Computed values

[MACE-MPA-0 (machine-learned potential)] VWCo2Sb2 in P-4m2: elastic stiffness coefficient c44 = 41.59 GPa, Hill-averaged Poisson ratio = 0.353, polycrystalline longitudinal sound velocity = 4.723 km s⁻¹, shear sound speed (polycrystalline) = 2.249 km s⁻¹, Debye temperature ΘD from the average sound velocity = 294.4 K
[SevenNet-l3i5 (machine-learned potential)] InGa4P5 in I-4m2: elastic stiffness coefficient c44 = 45.29 GPa, Hill-averaged Poisson ratio = 0.269, Vickers hardness (empirical model) = 5.553 GPa, polycrystalline longitudinal sound velocity = 5.291 km s⁻¹, shear sound speed (polycrystalline) = 2.974 km s⁻¹, Debye temperature ΘD from the average sound velocity = 352.1 K
[Stillinger-Weber (force field)] HgZn3S3Te in R3m: elastic stiffness coefficient c44 = 20.96 GPa, Hill-averaged Poisson ratio = 0.383, polycrystalline longitudinal sound velocity = 4.777 km s⁻¹, shear sound speed (polycrystalline) = 2.081 km s⁻¹, Debye temperature ΘD from the average sound velocity = 246.1 K
[PET-MAD-S 1.6+D3(BJ) (machine-learned potential)] K4InI5 in I4/m: elastic stiffness coefficient c44 = 3.08 GPa, ω_max(Γ) of the simulation cell = 119.7 cm^-1, Hill-averaged Poisson ratio = 0.292, polycrystalline longitudinal sound velocity = 2.536 km s⁻¹, shear sound speed (polycrystalline) = 1.375 km s⁻¹, Debye temperature ΘD from the average sound velocity = 130.9 K
[PET-OMat-S (machine-learned potential)] Co4Zn in I4/m: elastic stiffness coefficient c44 = 109.7 GPa, Hill-averaged Poisson ratio = 0.327, polycrystalline longitudinal sound velocity = 5.449 km s⁻¹, shear sound speed (polycrystalline) = 2.765 km s⁻¹, Debye temperature ΘD from the average sound velocity = 410.6 K
[PET-OMAD-S (machine-learned potential)] Cu2Ga3 in P-3m1: elastic stiffness coefficient c44 = 13.33 GPa, Hill-averaged Poisson ratio = 0.439, polycrystalline longitudinal sound velocity = 3.617 km s⁻¹, shear sound speed (polycrystalline) = 1.197 km s⁻¹, Debye temperature ΘD from the average sound velocity = 164.8 K
[PET-MAD-S 1.6 (machine-learned potential)] CaMg5Bi4 in P-3m1: elastic stiffness coefficient c44 = 18.20 GPa, Hill-averaged Poisson ratio = 0.285, polycrystalline longitudinal sound velocity = 3.329 km s⁻¹, shear sound speed (polycrystalline) = 1.826 km s⁻¹, Debye temperature ΘD from the average sound velocity = 196.9 K
[SevenNet-0 (machine-learned potential)] TiTaAu in P4/nmm: elastic stiffness coefficient c44 = 33.37 GPa, Hill-averaged Poisson ratio = 0.432, polycrystalline longitudinal sound velocity = 3.711 km s⁻¹, shear sound speed (polycrystalline) = 1.282 km s⁻¹, Debye temperature ΘD from the average sound velocity = 166.9 K